- Cs2 I5 Li3 (C2/m, #12): PBEsol average nearest-neighbor distance around Cs (CN = 7) 3.828 Å